Computed values

[r2SCAN meta-GGA] β-Si3N4, P_N, q = +2, point group C3: P-N bond distance at the defect site = 1.849 Å, total spin magnetic moment = 0 Bohr magnetons